Simulation summary

TiGe in P213; MACE-MPA-0 (machine-learned potential); lowest zone-centre optic mode frequency (negative when imaginary): 65.88 cm⁻¹
YSc2GaN4 in Pmm2, on the lattice of YIn2GaN4; HSE06 hybrid DFT; lowest zone-centre optic mode frequency (negative when imaginary): 121.8 cm⁻¹
MgCd7SSe7 in P3m1, -1.5% biaxial strain in the (0001) plane, other dimensions held; PET-OMAD-S+D3(BJ) (machine-learned potential); lowest zone-centre optic mode frequency (negative when imaginary): 13.81 cm⁻¹
HfZrSi in P4/nmm, lattice fixed to that of HfTiSi; N12; lowest zone-centre optic mode frequency (negative when imaginary): 111.7 cm⁻¹
SrAg2PbCl6 in R-3, +0.75% [1-100] uniaxial strain; HSE06 hybrid DFT; lowest zone-centre optic mode frequency (negative when imaginary): 13.16 cm⁻¹
ZrGeO4 in C2/m; SevenNet-0 (machine-learned potential); lowest zone-centre optic mode frequency (negative when imaginary): 81.43 cm⁻¹
In2GaP2Sb in I-4m2, pressurized to 0.5 GPa; DFT (PBEsol); lowest zone-centre optic mode frequency (negative when imaginary): 38.34 cm⁻¹; direction-averaged lattice contribution to the thermal conductivity at 300 K: 9.713 W m-1 K-1; basal-plane (⊥ c) lattice thermal conductivity at T = 300 K: 11.58 W m-1 K-1; average κL at 300 K (isotopically pure): 9.801 W m-1 K-1
alpha-Co in P6_3/mmc, -2% [1-100] uniaxial strain; r2SCAN meta-GGA (remark: doubtful: the result may have an error that comes from the set-up or the analysis); lowest zone-centre optic mode frequency (negative when imaginary): -223.7 cm⁻¹
Cu2ZnSnSeTe3 in Cm, +3% biaxial strain in the (001) plane, other dimensions held; r2SCAN meta-GGA; lowest zone-centre optic mode frequency (negative when imaginary): 57.25 cm⁻¹
NaBrF2 in P6_3/mmc, pressurized to 8 GPa; r2SCAN meta-GGA; lowest zone-centre optic mode frequency (negative when imaginary): -79.60 cm⁻¹; ⟨ε∞⟩: 2.571; static refractive index n(0) averaged over directions: 1.603
Fr2Na3Cl5 in C2/m; HSE06 hybrid DFT; lowest zone-centre optic mode frequency (negative when imaginary): 35.52 cm⁻¹
K2Na2MgZn3P4 in Fmm2, +3% [100] uniaxial strain; DFT (PBEsol); lowest zone-centre optic mode frequency (negative when imaginary): 93.28 cm⁻¹
Ga3AlAsSb3 in Pmm2, (100) in-plane biaxial strain of +2.4%; SevenNet-0 (machine-learned potential); lowest zone-centre optic mode frequency (negative when imaginary): 51.49 cm⁻¹
MgHg4S4Se in R3m, -1.6% biaxial strain in the (0001) plane; CHGNet 0.3.0 (machine-learned potential); lowest zone-centre optic mode frequency (negative when imaginary): 16.93 cm⁻¹
In3GaSbAs3 in Amm2, (100) in-plane biaxial strain of +2.4%; r2SCAN meta-GGA; lowest zone-centre optic mode frequency (negative when imaginary): 45.65 cm⁻¹
KRbH2F4 in I422, pressurized to 8 GPa; DFT (PBEsol); lowest zone-centre optic mode frequency (negative when imaginary): 53.83 cm⁻¹; ⟨ε∞⟩: 2.122; static refractive index n(0) averaged over directions: 1.457; extraordinary minus ordinary refractive index: -0.017